Crystal  System  Theory  Remark  Result
W_In defect near the interface between amorphous HfO2 and the amorphous In3GaZn2O8 beneath it  0.7 Å into the amorphous In3GaZn2O8 from interface 2, at a site bonded to 6 O  TASK  one site in one model; one charge is only metastable; the glass itself may hold the carrier; includes a wider rearrangement of the stack; not converged with the cell's size  trap energy E_T − E_V for the +3/+1 transition, with respect to the a-In3GaZn2O8 valence band 2.52 eV
N_O defect near the interface between amorphous Al2O3 and the amorphous In3GaZn2O8 beneath it  0.1 Å into the amorphous In3GaZn2O8 from interface 1, at a site bonded to 1 Al + 1 Ga + 1 In  HISS  one site in one model; a metastable level in HSE06; not converged with the cell's size; the same calculation in HSE06 missed its lab check  trap energy E_T − E_V for the +1/0 transition, with respect to the a-In3GaZn2O8 valence band 1.91 eV